Relaxed structures from a DFT study of Ti substituting for Si at the coincidence interface of Si-terminated CoSi2(111) with N-terminated WC-type TaN(0001)

They can include metastable forms and reference structures, such as a clean host or a free molecule. Learned potentials proposed many of the starting structures, and made any amorphous part.

A periodic cell (Co35N48Si69Ta36Ti), relaxed in r2SCAN with the first 45 atoms held:
189
Lattice="9.3964 3.255 0 -7.5171 6.51 0 -0.7754 0.2275 25.0582" pbc="T T T"
Ta 1.243 6.477 20.294
Ta -1.62 7.061 20.345
Ta -4.402 7.584 20.32
Ta 0.317 9.251 20.282
Ta 0.34 1.654 20.4
Ta -2.516 2.176 20.389
Ta 5.021 3.206 20.403
Ta 2.19 3.766 20.399
Ta -0.641 4.386 20.411
Ta -3.502 4.877 20.402
Ta -6.312 5.417 20.385
Ta 4.037 5.917 20.4
N -1.221 1.073 21.616
N 5.325 4.849 21.649
N 1.466 8.096 21.562
N -2.223 3.815 21.657
N -5.101 4.271 21.656
N -0.349 6.086 21.668
N -5.903 7.038 21.727
N -1.121 8.677 21.718
N 3.455 2.626 21.77
N 0.604 3.313 21.799
N 2.375 5.402 21.755
N -3.159 6.54 21.75
Si 0.085 7.573 22.545
Si -4.241 7.507 22.83
Si 1.646 4.193 22.98
Si -0.588 0.895 23.198
Si -2.207 4.074 23.346
Si 5.314 4.475 23.313
Si 3.679 7.435 23.266
Co -2.213 6.383 23.612
Co -6.064 6.495 23.664
Co 6.92 2.899 23.793
Co 3.489 3.047 23.754
Co 1.75 6.306 23.801
Co -0.223 3.015 23.899
Co -4.011 3.235 24.411
Si -0.274 5.268 24.539
Si -4.089 5.486 24.519
Si 1.522 8.485 24.531
Si -2.158 1.924 24.7
Si 1.625 2.029 24.684
Si 3.479 5.184 24.723
Si -2.314 8.387 24.719
Si -1.389 6.018 0.985
Si 2.335 6.036 1.033
Si -5.217 6.056 0.991
Si 0.403 9.244 1.048
Si 0.464 2.765 1.109
Si 4.198 2.779 1.095
Si 6.055 5.914 1.455
Co -3.299 4.902 1.695
Co 0.45 4.945 1.783
Co 2.317 8.21 1.762
Co -1.413 1.625 1.901
Co 2.341 1.659 1.866
Co 4.148 4.905 1.938
Co -1.469 8.151 1.871
Si -1.404 3.846 2.631
Si -3.329 7.052 2.627
Si 0.449 7.104 2.578
Si 4.167 7.134 2.622
Si 0.471 0.577 2.654
Si 2.279 3.823 2.665
Si 6.066 3.776 2.705
Si -3.316 4.901 4.085
Si 0.436 4.899 4.117
Si 2.325 8.192 4.109
Si -1.454 1.62 4.201
Si 2.304 1.652 4.165
Si 4.162 4.903 4.217
Si -1.463 8.166 4.171
Co 0.461 7.088 4.849
Co -1.443 3.789 4.921
Co -3.353 7.065 4.916
Co 4.202 7.113 4.904
Co 0.439 0.573 4.972
Co 2.28 3.799 4.968
Co 6.035 3.823 4.991
Si -1.426 5.999 5.543
Si 4.167 2.729 5.75
Si 2.319 6.003 5.651
Si 6.05 5.991 5.737
Si 0.422 9.244 5.676
Si 0.427 2.715 5.779
Si -5.224 5.997 5.75
Si 0.481 7.109 7.133
Si -1.439 3.733 7.195
Si 2.3 3.758 7.241
Si -3.38 7.133 7.187
Si 4.145 7.076 7.178
Si 0.412 0.563 7.269
Si 6.02 3.82 7.276
Co -1.42 6.03 7.776
Co 2.349 5.949 7.949
Co 0.408 9.238 7.971
Co 4.14 2.714 8.138
Co -5.248 5.968 8.148
Co 5.991 6.009 8.119
Co 0.414 2.706 8.225
Si -3.247 4.969 8.32
Si 0.418 4.963 8.472
Si -1.525 1.599 8.835
Si -1.472 8.114 8.753
Si 2.22 8.061 8.808
Si 2.315 1.616 8.92
Si 4.119 4.846 8.897
Si -1.533 5.841 10.049
Si 2.194 5.761 10.233
Si 0.338 9.157 10.195
Si 4.139 2.628 10.442
Co -3.558 4.761 10.416
Si 5.927 5.736 10.376
Si -5.501 5.991 10.387
Si 0.431 2.265 10.491
Co 0.283 4.468 10.582
Co 1.945 7.804 11.136
Co -1.439 7.969 11.061
Co -1.623 1.46 11.153
Co 4.034 4.917 11.419
Co 2.395 1.485 11.587
Si -1.774 3.764 11.568
Si -3.273 6.659 11.594
Si 4.117 7.167 11.635
Si 0.172 6.407 11.677
Si 5.974 3.633 11.975
Si 1.877 3.817 12.179
Ti -7.41 6.644 12.24
N 1.604 8.169 13.15
N -1.288 8.754 13.096
N -1.287 1.129 13.171
N 3.239 2.71 13.227
N 5.266 4.775 13.151
N 2.46 5.252 13.214
N -2.156 3.831 13.25
N -5.021 4.303 13.281
N -0.296 5.998 13.276
N -3.141 6.475 13.284
N -5.927 7.129 13.266
N 0.653 3.305 13.373
Ta -2.531 2.164 14.502
Ta 4.939 3.214 14.531
Ta -3.461 4.865 14.536
Ta -6.256 5.413 14.548
Ta 4.054 5.912 14.517
Ta 1.278 6.536 14.505
Ta -1.575 7.082 14.512
Ta 0.286 9.224 14.493
Ta 0.288 1.671 14.584
Ta -0.634 4.365 14.563
Ta -4.412 7.596 14.554
Ta 2.171 3.784 14.7
N -1.281 1.091 16.011
N -2.21 3.791 16.016
N -5.027 4.318 16.014
N 5.3 4.866 16.009
N 2.505 5.435 16.048
N -0.32 5.983 16.004
N -3.142 6.5 16.01
N -5.976 7.058 16.04
N 1.56 8.145 15.995
N -1.274 8.684 15.995
N 3.431 2.692 16.069
N 0.596 3.261 16.091
Ta 1.237 6.512 17.431
Ta -1.585 7.05 17.433
Ta 0.294 9.227 17.419
Ta 0.289 1.63 17.48
Ta -2.527 2.171 17.455
Ta 4.999 3.252 17.461
Ta 2.177 3.795 17.508
Ta -0.655 4.345 17.477
Ta -3.465 4.872 17.46
Ta -6.279 5.419 17.451
Ta 4.061 5.96 17.466
Ta -4.403 7.581 17.458
N 1.55 8.135 18.842
N -1.262 1.104 18.882
N 3.444 2.705 18.907
N 0.606 3.269 18.928
N -2.216 3.807 18.919
N -5.043 4.328 18.91
N 5.313 4.866 18.913
N 2.494 5.411 18.894
N -0.34 5.977 18.871
N -3.154 6.493 18.883
N -5.979 7.043 18.898
N -1.267 8.675 18.865

A periodic cell (Co35N48Si69Ta36Ti), relaxed in r2SCAN with the first 45 atoms held:
189
Lattice="9.3964 3.255 0 -7.5171 6.51 0 -0.7754 0.2275 25.0582" pbc="T T T"
Ta 1.243 6.477 20.294
Ta -1.62 7.061 20.345
Ta -4.402 7.584 20.32
Ta 0.317 9.251 20.282
Ta 0.34 1.654 20.4
Ta -2.516 2.176 20.389
Ta 5.021 3.206 20.403
Ta 2.19 3.766 20.399
Ta -0.641 4.386 20.411
Ta -3.502 4.877 20.402
Ta -6.312 5.417 20.385
Ta 4.037 5.917 20.4
N -1.221 1.073 21.616
N 5.325 4.849 21.649
N 1.466 8.096 21.562
N -2.223 3.815 21.657
N -5.101 4.271 21.656
N -0.349 6.086 21.668
N -5.903 7.038 21.727
N -1.121 8.677 21.718
N 3.455 2.626 21.77
N 0.604 3.313 21.799
N 2.375 5.402 21.755
N -3.159 6.54 21.75
Si 0.085 7.573 22.545
Si -4.241 7.507 22.83
Si 1.646 4.193 22.98
Si -0.588 0.895 23.198
Si -2.207 4.074 23.346
Si 5.314 4.475 23.313
Si 3.679 7.435 23.266
Co -2.213 6.383 23.612
Co -6.064 6.495 23.664
Co 6.92 2.899 23.793
Co 3.489 3.047 23.754
Co 1.75 6.306 23.801
Co -0.223 3.015 23.899
Co -4.011 3.235 24.411
Si -0.274 5.268 24.539
Si -4.089 5.486 24.519
Si 1.522 8.485 24.531
Si -2.158 1.924 24.7
Si 1.625 2.029 24.684
Si 3.479 5.184 24.723
Si -2.314 8.387 24.719
Si -1.368 6.015 0.983
Si 2.359 6.035 1.032
Si -5.198 6.056 0.991
Si 0.427 9.241 1.044
Si 0.488 2.764 1.107
Si 4.221 2.78 1.093
Si 6.099 5.913 1.454
Co -3.275 4.899 1.691
Co 0.478 4.946 1.779
Co 2.341 8.207 1.761
Co -1.377 1.618 1.899
Co 2.371 1.662 1.861
Co 4.184 4.91 1.928
Co -1.441 8.148 1.867
Si 0.511 0.575 2.648
Si -1.367 3.845 2.62
Si -3.298 7.05 2.619
Si 0.477 7.103 2.58
Si 4.199 7.134 2.619
Si 2.315 3.827 2.651
Si 6.102 3.774 2.691
Si -3.264 4.897 4.078
Si 0.495 4.903 4.111
Si 2.378 8.189 4.105
Si -1.388 1.62 4.191
Si 2.364 1.66 4.157
Si 4.229 4.914 4.207
Si -1.405 8.162 4.165
Co -1.379 3.79 4.902
Co -3.296 7.059 4.904
Co 0.519 7.084 4.857
Co 4.255 7.114 4.902
Co 0.511 0.571 4.959
Co 2.355 3.817 4.952
Co 6.103 3.824 4.968
Si -1.369 5.992 5.54
Si -3.281 2.741 5.707
Si 0.509 2.723 5.739
Si 4.239 2.731 5.723
Si 2.382 6.006 5.678
Si 0.49 9.245 5.658
Si -5.155 5.991 5.752
Si 0.559 7.121 7.146
Si 0.515 0.558 7.239
Si -1.337 3.745 7.166
Si 2.41 3.806 7.219
Si 6.112 3.824 7.244
Si -3.269 7.118 7.16
Si 4.219 7.068 7.179
Co -1.326 6.019 7.781
Co 0.504 9.264 7.949
Co 2.413 5.983 8.002
Co -3.312 2.748 8.072
Co 4.255 2.717 8.093
Co 0.556 2.717 8.15
Co -5.157 5.957 8.173
Si -3.157 4.955 8.313
Si 0.51 4.949 8.517
Si -1.391 1.649 8.735
Si -1.362 8.126 8.724
Si 2.473 1.607 8.795
Si 2.287 8.096 8.835
Si 4.202 4.852 8.88
Si -1.474 5.855 10.026
Si 0.409 9.284 10.159
Si 2.267 5.775 10.284
Si 6.031 5.778 10.311
Si 0.802 2.224 10.398
Si 4.309 2.662 10.429
Co -3.539 4.819 10.408
Si -5.451 6.035 10.429
Co 0.263 4.353 10.633
Co -1.252 1.703 10.99
Co -1.268 7.968 11.033
Co 1.912 7.899 11.177
Co 4.185 4.922 11.363
Co 2.533 1.51 11.636
Si -1.83 3.86 11.593
Si -3.16 6.701 11.579
Si 4.13 7.176 11.629
Si 0.215 6.334 11.696
Ti 6.362 3.739 12.135
Si 1.927 3.827 12.211
Si -7.462 6.617 12.237
N -1.252 1.073 13.078
N -1.298 8.63 13.147
N 3.222 2.715 13.209
N 5.208 4.849 13.17
N -6.071 7.095 13.177
N 1.592 8.253 13.169
N -2.183 3.819 13.268
N -5.047 4.311 13.284
N 2.424 5.267 13.255
N -0.301 5.984 13.291
N -3.142 6.472 13.272
N 0.647 3.308 13.364
Ta -2.536 2.168 14.515
Ta 4.927 3.215 14.51
Ta -3.482 4.868 14.54
Ta 4.037 5.921 14.535
Ta 1.266 6.546 14.52
Ta -1.589 7.072 14.528
Ta -4.452 7.587 14.518
Ta 0.271 9.216 14.52
Ta 0.267 1.676 14.579
Ta -0.642 4.358 14.57
Ta -6.269 5.421 14.559
Ta 2.16 3.78 14.71
N -1.294 1.094 16.02
N -2.224 3.79 16.017
N -5.038 4.322 16.021
N 5.293 4.866 16.011
N -0.324 5.977 16.012
N -3.165 6.506 16.002
N -5.987 7.063 16.026
N 1.547 8.145 16.006
N -1.287 8.686 16.001
N 3.423 2.682 16.056
N 0.587 3.258 16.09
N 2.491 5.434 16.057
Ta 1.23 6.511 17.439
Ta -1.595 7.05 17.436
Ta 0.287 9.227 17.427
Ta 0.281 1.629 17.479
Ta -2.536 2.172 17.46
Ta 4.99 3.25 17.459
Ta 2.17 3.793 17.509
Ta -0.662 4.344 17.481
Ta -3.475 4.874 17.462
Ta -6.287 5.421 17.454
Ta 4.054 5.96 17.471
Ta -4.412 7.582 17.451
N 1.547 8.136 18.845
N -1.266 1.105 18.884
N 3.439 2.703 18.905
N 0.602 3.268 18.928
N -2.221 3.807 18.92
N -5.047 4.329 18.911
N 5.308 4.865 18.914
N 2.49 5.409 18.896
N -0.345 5.976 18.873
N -3.16 6.495 18.882
N -5.982 7.044 18.898
N -1.273 8.676 18.866

A periodic cell (Co35N48Si69Ta36Ti), relaxed in r2SCAN with the first 45 atoms held:
189
Lattice="9.3964 3.255 0 -7.5171 6.51 0 -0.7754 0.2275 25.0582" pbc="T T T"
Ta 1.243 6.477 20.294
Ta -1.62 7.061 20.345
Ta -4.402 7.584 20.32
Ta 0.317 9.251 20.282
Ta 0.34 1.654 20.4
Ta -2.516 2.176 20.389
Ta 5.021 3.206 20.403
Ta 2.19 3.766 20.399
Ta -0.641 4.386 20.411
Ta -3.502 4.877 20.402
Ta -6.312 5.417 20.385
Ta 4.037 5.917 20.4
N -1.221 1.073 21.616
N 5.325 4.849 21.649
N 1.466 8.096 21.562
N -2.223 3.815 21.657
N -5.101 4.271 21.656
N -0.349 6.086 21.668
N -5.903 7.038 21.727
N -1.121 8.677 21.718
N 3.455 2.626 21.77
N 0.604 3.313 21.799
N 2.375 5.402 21.755
N -3.159 6.54 21.75
Si 0.085 7.573 22.545
Si -4.241 7.507 22.83
Si 1.646 4.193 22.98
Si -0.588 0.895 23.198
Si -2.207 4.074 23.346
Si 5.314 4.475 23.313
Si 3.679 7.435 23.266
Co -2.213 6.383 23.612
Co -6.064 6.495 23.664
Co 6.92 2.899 23.793
Co 3.489 3.047 23.754
Co 1.75 6.306 23.801
Co -0.223 3.015 23.899
Co -4.011 3.235 24.411
Si -0.274 5.268 24.539
Si -4.089 5.486 24.519
Si 1.522 8.485 24.531
Si -2.158 1.924 24.7
Si 1.625 2.029 24.684
Si 3.479 5.184 24.723
Si -2.314 8.387 24.719
Si -1.391 6.022 0.985
Si 2.335 6.042 1.032
Si -5.219 6.061 0.99
Si 0.401 9.248 1.047
Si 0.463 2.771 1.108
Si 4.197 2.784 1.093
Si 6.053 5.92 1.455
Co -3.302 4.909 1.693
Co 0.45 4.952 1.78
Co 2.316 8.217 1.761
Co -1.417 1.63 1.899
Co 2.339 1.666 1.867
Co 4.147 4.91 1.937
Co -1.472 8.157 1.87
Si -1.405 3.853 2.621
Si -3.332 7.06 2.626
Si 0.448 7.111 2.574
Si 4.165 7.14 2.621
Si 0.469 0.585 2.653
Si 2.277 3.83 2.662
Si 6.064 3.782 2.706
Si -3.32 4.912 4.079
Si 0.433 4.914 4.112
Si 2.325 8.203 4.107
Si -1.46 1.631 4.198
Si 2.298 1.668 4.167
Si 4.16 4.913 4.217
Si -1.47 8.178 4.168
Co 0.457 7.105 4.843
Co -1.448 3.803 4.904
Co -3.36 7.076 4.916
Co 4.205 7.121 4.902
Co 0.434 0.586 4.97
Co 2.276 3.818 4.966
Co 6.03 3.83 4.995
Si -1.43 6.009 5.525
Si 2.317 6.021 5.65
Si -5.233 6.006 5.745
Si 6.054 6 5.732
Si 0.419 9.26 5.676
Si 0.421 2.733 5.773
Si 4.158 2.743 5.75
Si 0.471 7.14 7.121
Si -1.446 3.765 7.173
Si 2.294 3.792 7.242
Si 4.157 7.083 7.177
Si -3.413 7.156 7.189
Si 0.403 0.587 7.266
Si 6.008 3.835 7.281
Co -1.442 6.062 7.752
Co 2.346 5.997 7.948
Co 0.398 9.254 7.98
Co 4.111 2.733 8.136
Co -5.267 5.983 8.141
Co 6.022 6.021 8.116
Co 0.396 2.745 8.203
Si -3.262 4.988 8.313
Si 0.412 5.012 8.418
Si -1.503 8.14 8.746
Si 2.211 8.097 8.819
Si -1.501 1.601 8.851
Si 4.124 4.879 8.879
Si 2.281 1.625 8.957
Si -1.571 5.897 10.03
Si 2.194 5.836 10.226
Si 0.303 9.139 10.196
Co -3.537 4.736 10.409
Si 6.002 5.718 10.359
Si -5.515 5.957 10.39
Si 0.385 2.327 10.5
Si 4.099 2.649 10.454
Co 0.209 4.533 10.501
Co -1.47 7.994 11.068
Co -1.561 1.382 11.194
Co 1.936 7.918 11.183
Co 4.098 4.948 11.315
Co 2.344 1.411 11.517
Si -1.73 3.759 11.554
Si -3.301 6.652 11.591
Si 4.129 7.166 11.642
Si 0.157 6.436 11.66
Si 5.965 3.629 11.983
Ti 1.955 3.828 12.066
Si -7.459 6.619 12.271
N -1.291 8.746 13.103
N -1.208 1.053 13.162
N -2.133 3.815 13.236
N 5.282 4.776 13.158
N -6.049 7.079 13.189
N 1.606 8.252 13.155
N 3.265 2.696 13.258
N -5.027 4.307 13.287
N 2.472 5.311 13.3
N -0.281 6.018 13.27
N -3.147 6.47 13.277
N 0.655 3.282 13.388
Ta -2.516 2.156 14.493
Ta 4.937 3.204 14.539
Ta -3.451 4.858 14.531
Ta 4.07 5.919 14.535
Ta 1.283 6.546 14.521
Ta -1.581 7.077 14.51
Ta -4.429 7.58 14.531
Ta 0.279 9.216 14.516
Ta 0.287 1.665 14.599
Ta -0.63 4.367 14.562
Ta -6.252 5.414 14.563
Ta 2.172 3.787 14.683
N -1.283 1.09 16.017
N -2.205 3.785 16.012
N -5.021 4.317 16.02
N 5.309 4.863 16.009
N -0.319 5.983 16.005
N -3.149 6.499 16.002
N -5.973 7.053 16.035
N 1.558 8.144 16.009
N -1.278 8.678 16.003
N 3.43 2.682 16.062
N 0.595 3.259 16.091
N 2.508 5.439 16.056
Ta 1.238 6.51 17.437
Ta -1.587 7.048 17.433
Ta 0.294 9.225 17.426
Ta 0.291 1.628 17.482
Ta -2.525 2.17 17.455
Ta 4.998 3.249 17.462
Ta 2.177 3.792 17.505
Ta -0.653 4.343 17.476
Ta -3.464 4.87 17.459
Ta -6.278 5.417 17.455
Ta 4.063 5.958 17.471
Ta -4.403 7.579 17.453
N 1.551 8.134 18.845
N -1.261 1.104 18.884
N 3.442 2.704 18.906
N 0.607 3.268 18.927
N -2.215 3.806 18.918
N -5.042 4.327 18.911
N 5.314 4.865 18.914
N 2.494 5.408 18.895
N -0.341 5.975 18.871
N -3.155 6.492 18.882
N -5.977 7.042 18.899
N -1.268 8.673 18.866

A periodic cell (Co35N48Si69Ta36Ti), relaxed in r2SCAN with the first 45 atoms held:
189
Lattice="9.3964 3.255 0 -7.5171 6.51 0 -0.7754 0.2275 25.0582" pbc="T T T"
Ta 1.243 6.477 20.294
Ta -1.62 7.061 20.345
Ta -4.402 7.584 20.32
Ta 0.317 9.251 20.282
Ta 0.34 1.654 20.4
Ta -2.516 2.176 20.389
Ta 5.021 3.206 20.403
Ta 2.19 3.766 20.399
Ta -0.641 4.386 20.411
Ta -3.502 4.877 20.402
Ta -6.312 5.417 20.385
Ta 4.037 5.917 20.4
N -1.221 1.073 21.616
N 5.325 4.849 21.649
N 1.466 8.096 21.562
N -2.223 3.815 21.657
N -5.101 4.271 21.656
N -0.349 6.086 21.668
N -5.903 7.038 21.727
N -1.121 8.677 21.718
N 3.455 2.626 21.77
N 0.604 3.313 21.799
N 2.375 5.402 21.755
N -3.159 6.54 21.75
Si 0.085 7.573 22.545
Si -4.241 7.507 22.83
Si 1.646 4.193 22.98
Si -0.588 0.895 23.198
Si -2.207 4.074 23.346
Si 5.314 4.475 23.313
Si 3.679 7.435 23.266
Co -2.213 6.383 23.612
Co -6.064 6.495 23.664
Co 6.92 2.899 23.793
Co 3.489 3.047 23.754
Co 1.75 6.306 23.801
Co -0.223 3.015 23.899
Co -4.011 3.235 24.411
Si -0.274 5.268 24.539
Si -4.089 5.486 24.519
Si 1.522 8.485 24.531
Si -2.158 1.924 24.7
Si 1.625 2.029 24.684
Si 3.479 5.184 24.723
Si -2.314 8.387 24.719
Si -5.258 6.027 0.984
Si -1.425 5.994 0.978
Si 2.294 6.009 1.024
Si 0.354 9.22 1.047
Si 0.43 2.735 1.109
Si 4.159 2.751 1.092
Si 5.986 5.876 1.445
Co -3.343 4.867 1.681
Co 2.261 8.181 1.749
Co 0.407 4.916 1.773
Co -1.471 1.603 1.89
Co 2.298 1.619 1.865
Co 4.086 4.869 1.931
Co -1.525 8.114 1.869
Si 0.408 0.539 2.63
Si -1.459 3.818 2.604
Si -3.388 7.004 2.634
Si 0.389 7.066 2.564
Si 4.105 7.106 2.576
Si 6.003 3.733 2.687
Si 2.218 3.778 2.66
Si -3.408 4.837 4.071
Si 0.337 4.832 4.104
Si 2.209 8.117 4.089
Si -1.57 1.553 4.188
Si 2.202 1.565 4.163
Si 4.054 4.797 4.202
Si -1.584 8.076 4.164
Co 0.321 7.01 4.837
Co 4.096 7.018 4.837
Co 0.313 0.496 4.936
Co -1.537 3.735 4.886
Co -3.462 6.979 4.936
Co 2.171 3.705 4.955
Co 5.917 3.718 4.962
Si -1.563 5.905 5.617
Si 2.197 5.934 5.553
Si 5.958 5.919 5.635
Si -5.347 5.903 5.688
Si 0.306 9.156 5.652
Si 0.294 2.631 5.761
Si 4.037 2.616 5.764
Si 0.223 6.991 7.111
Si 4.048 6.969 7.11
Si 0.242 0.458 7.233
Si 2.126 3.646 7.216
Si 5.875 3.647 7.223
Si -1.607 3.67 7.173
Si -3.556 6.964 7.241
Co 2.116 5.909 7.797
Co 5.931 5.839 7.935
Co -1.649 5.872 7.91
Co -5.442 5.818 8.011
Co 0.222 9.11 7.951
Co 0.263 2.604 8.181
Co 3.958 2.607 8.19
Si 0.254 4.846 8.476
Si 3.992 4.863 8.465
Si -3.525 4.751 8.614
Si 2.062 7.985 8.74
Si -1.666 1.472 8.815
Si -1.631 7.967 8.786
Si 2.112 1.386 8.909
Si 2.059 5.765 10.058
Si -1.625 5.625 10.165
Si 5.775 5.567 10.236
Si 0.192 9.032 10.152
Si -5.562 5.509 10.323
Si 0.216 2.094 10.41
Si 4.025 2.133 10.429
Co 0.342 4.302 10.596
Co 3.765 4.287 10.56
Co -3.563 4.523 10.799
Co 1.79 7.804 11.126
Co 7.656 4.496 11.199
Co -1.437 7.82 11.153
Co 2.075 1.048 11.251
Si -1.683 3.511 11.579
Si -3.408 6.57 11.628
Si 0.177 6.266 11.654
Si 5.618 3.669 11.959
Ti 3.794 6.355 11.967
Si 2.244 3.792 12.23
Si -7.445 6.566 12.209
N -1.173 1.03 13.12
N -5.998 7.059 13.148
N 1.638 8.243 13.12
N -1.323 8.788 13.106
N -2.101 3.786 13.236
N 5.308 4.883 13.246
N 3.342 2.806 13.319
N 0.771 3.338 13.277
N -4.956 4.295 13.297
N 2.555 5.377 13.279
N -0.238 5.995 13.286
N -3.144 6.511 13.294
Ta 0.335 1.687 14.524
Ta -2.47 2.164 14.512
Ta -0.581 4.371 14.533
Ta -3.417 4.872 14.54
Ta -6.216 5.425 14.537
Ta 1.295 6.573 14.541
Ta -1.555 7.104 14.496
Ta -4.408 7.621 14.524
Ta 0.298 9.23 14.495
Ta 4.975 3.256 14.575
Ta 4.108 5.951 14.631
Ta 2.201 3.841 14.725
N -1.246 1.101 16
N -2.177 3.797 16.011
N -4.991 4.35 16.046
N -0.3 5.994 15.999
N -3.129 6.522 15.996
N -5.951 7.07 16.013
N 1.578 8.164 16
N -1.258 8.691 16.001
N 3.445 2.71 16.076
N 0.621 3.273 16.073
N 5.347 4.879 16.051
N 2.52 5.463 16.087
Ta 1.249 6.527 17.443
Ta -1.572 7.059 17.43
Ta 0.313 9.238 17.419
Ta 0.308 1.637 17.463
Ta -2.5 2.181 17.462
Ta 5.015 3.259 17.477
Ta 2.19 3.804 17.517
Ta -0.636 4.353 17.468
Ta -3.444 4.885 17.462
Ta -6.264 5.434 17.452
Ta 4.081 5.974 17.501
Ta -4.389 7.591 17.45
N 1.561 8.145 18.845
N -1.246 1.108 18.881
N 3.45 2.708 18.91
N 0.613 3.271 18.925
N -2.203 3.813 18.919
N -5.034 4.34 18.916
N 5.326 4.871 18.922
N 2.5 5.417 18.903
N -0.335 5.98 18.869
N -3.147 6.501 18.881
N -5.97 7.051 18.895
N -1.257 8.678 18.867

A periodic cell (Co35N48Si69Ta36Ti), relaxed in r2SCAN with the first 45 atoms held:
189
Lattice="9.3964 3.255 0 -7.5171 6.51 0 -0.7754 0.2275 25.0582" pbc="T T T"
Ta 1.243 6.477 20.294
Ta -1.62 7.061 20.345
Ta -4.402 7.584 20.32
Ta 0.317 9.251 20.282
Ta 0.34 1.654 20.4
Ta -2.516 2.176 20.389
Ta 5.021 3.206 20.403
Ta 2.19 3.766 20.399
Ta -0.641 4.386 20.411
Ta -3.502 4.877 20.402
Ta -6.312 5.417 20.385
Ta 4.037 5.917 20.4
N -1.221 1.073 21.616
N 5.325 4.849 21.649
N 1.466 8.096 21.562
N -2.223 3.815 21.657
N -5.101 4.271 21.656
N -0.349 6.086 21.668
N -5.903 7.038 21.727
N -1.121 8.677 21.718
N 3.455 2.626 21.77
N 0.604 3.313 21.799
N 2.375 5.402 21.755
N -3.159 6.54 21.75
Si 0.085 7.573 22.545
Si -4.241 7.507 22.83
Si 1.646 4.193 22.98
Si -0.588 0.895 23.198
Si -2.207 4.074 23.346
Si 5.314 4.475 23.313
Si 3.679 7.435 23.266
Co -2.213 6.383 23.612
Co -6.064 6.495 23.664
Co 6.92 2.899 23.793
Co 3.489 3.047 23.754
Co 1.75 6.306 23.801
Co -0.223 3.015 23.899
Co -4.011 3.235 24.411
Si -0.274 5.268 24.539
Si -4.089 5.486 24.519
Si 1.522 8.485 24.531
Si -2.158 1.924 24.7
Si 1.625 2.029 24.684
Si 3.479 5.184 24.723
Si -2.314 8.387 24.719
Si -5.2 6.022 0.99
Si -1.369 5.983 0.98
Si 2.359 5.995 1.034
Si 0.427 9.203 1.044
Si 0.494 2.722 1.109
Si 4.224 2.747 1.091
Si 6.104 5.861 1.445
Co -3.279 4.852 1.686
Co 0.478 4.904 1.774
Co 2.342 8.162 1.759
Co -1.371 1.576 1.899
Co 2.38 1.618 1.864
Co 4.185 4.87 1.928
Co -1.443 8.103 1.867
Si 0.517 0.524 2.634
Si -1.366 3.802 2.608
Si 2.318 3.779 2.645
Si -3.295 6.992 2.625
Si 0.477 7.052 2.582
Si 4.2 7.084 2.616
Si 6.105 3.722 2.68
Si -3.259 4.816 4.082
Si 0.5 4.816 4.112
Si 2.375 8.095 4.106
Si -1.39 1.541 4.191
Si 2.375 1.564 4.164
Si 4.238 4.811 4.206
Si -1.403 8.056 4.162
Co 0.505 0.481 4.929
Co -1.37 3.719 4.888
Co 2.364 3.722 4.937
Co 6.112 3.713 4.945
Co -3.282 6.959 4.914
Co 0.511 6.976 4.86
Co 4.258 7.012 4.905
Si -1.382 5.893 5.618
Si 0.496 9.138 5.627
Si 0.504 2.632 5.729
Si 4.245 2.613 5.726
Si -5.149 5.894 5.729
Si 2.388 5.907 5.663
Si 6.133 5.898 5.665
Si 0.516 6.942 7.135
Si 0.509 0.433 7.202
Si -1.369 3.647 7.167
Si 2.432 3.664 7.209
Si 6.133 3.652 7.215
Si -3.287 6.941 7.211
Si 4.296 6.951 7.205
Co -1.401 5.842 7.898
Co 0.509 9.066 7.898
Co 2.427 5.842 7.973
Co 6.184 5.824 7.968
Co 0.566 2.592 8.107
Co 4.265 2.591 8.081
Co -5.167 5.867 8.081
Si 0.481 4.833 8.459
Si -1.351 1.433 8.729
Si -3.261 4.743 8.695
Si 4.318 4.772 8.797
Si -1.399 7.951 8.755
Si 2.362 7.988 8.79
Si 2.468 1.495 8.882
Si 0.424 8.981 10.071
Si -3.036 2.476 10.216
Si -1.307 5.596 10.171
Si 2.499 5.843 10.235
Si 0.571 2.133 10.297
Si -5.155 5.865 10.345
Si 4.335 2.603 10.368
Co 0.777 4.361 10.56
Co -3.206 4.596 10.924
Co -1.361 1.162 11.069
Co 4.417 4.921 11.118
Co -1.262 7.876 11.073
Co 2.024 7.866 11.164
Co 2.531 1.492 11.434
Si -3.123 6.73 11.6
Si 0.377 6.297 11.694
Si 4.16 7.112 11.671
Si 6.094 3.617 11.962
Ti -0.907 3.283 12.104
Si 2.506 4.04 12.085
Si -7.393 6.549 12.292
N -1.212 1.138 13.072
N 5.319 4.798 13.114
N -1.26 8.762 13.099
N 3.259 2.781 13.157
N -6.032 7.122 13.166
N 1.612 8.264 13.16
N -2.249 3.876 13.256
N -5.062 4.307 13.308
N 2.455 5.346 13.307
N -0.281 6.011 13.271
N -3.161 6.534 13.286
N 0.562 3.339 13.352
Ta -2.543 2.177 14.506
Ta 4.939 3.238 14.513
Ta -3.474 4.894 14.549
Ta 4.055 5.929 14.547
Ta 1.266 6.561 14.539
Ta -1.584 7.11 14.499
Ta -4.456 7.626 14.509
Ta 0.283 9.251 14.515
Ta 0.272 1.682 14.586
Ta -0.667 4.413 14.615
Ta -6.259 5.438 14.576
Ta 2.115 3.801 14.662
N -1.289 1.111 16.02
N 3.411 2.71 16.035
N -2.232 3.808 16.037
N -5.035 4.332 16.028
N 5.299 4.877 16.011
N 2.488 5.439 16.05
N -0.328 6.015 16.02
N -3.16 6.531 15.996
N -5.98 7.078 16.029
N 1.55 8.161 16.01
N -1.283 8.7 15.988
N 0.573 3.275 16.087
Ta 1.232 6.523 17.442
Ta -1.596 7.067 17.434
Ta -4.41 7.599 17.446
Ta 0.288 9.241 17.426
Ta 0.284 1.641 17.481
Ta -2.535 2.182 17.463
Ta 4.989 3.262 17.453
Ta 2.168 3.803 17.497
Ta -0.664 4.358 17.491
Ta -3.475 4.888 17.466
Ta -6.285 5.432 17.458
Ta 4.053 5.968 17.472
N 1.547 8.143 18.846
N -1.266 1.111 18.884
N 3.437 2.711 18.901
N 0.603 3.273 18.927
N -2.222 3.813 18.923
N -5.047 4.333 18.912
N 5.307 4.87 18.913
N 2.49 5.412 18.894
N -0.347 5.987 18.873
N -3.16 6.505 18.88
N -5.98 7.051 18.896
N -1.273 8.684 18.863
